Simulation summary

In experiments on CaI2 (P-3m1), the refractive index is 1.743 (at 589 nm, in the basal plane) and the refractive index is 1.652 (at 589 nm, along c). According to r2SCAN+rVV10 shifted to the HSE06 gap, calcium iodide (CaI₂) in P3̄m1, #164 has a n(E ⊥ c) at 589 nm of 2.01 and a refractive index along the c axis at 589 nm of 1.98.

According to r2SCAN shifted to the HSE06 gap with spin–orbit coupling, Na2Tl3I3Br2 in I4/mmm has a n(E ⊥ c) at 589 nm of 2.37 and a refractive index along the c axis at 589 nm of 2.23.

According to r2SCAN shifted to the HSE06 gap, Ca2PaPuO8 in Cmmm has a real part of the refractive index for E ∥ a at 589 nm of 2.23, a b-axis refractive index at 589 nm of 2.02 and a refractive index along the c axis at 589 nm of 2.41.

According to r2SCAN+rVV10 shifted to the HSE06 gap, Br₆InNpRb₂ in P2₁/c, #14 has a RI at 589 nm (vibration direction 23° from a) of 1.84, a n (λ = 589 nm, E at 55° to c) of 1.86 and a b-axis refractive index at 589 nm of 1.88.